Formula & Space group & Functional & Electron effective mass [electron masses] \\
\hline
RbGeON & Pca2$_{1}$ & r²SCAN & 0.34 \\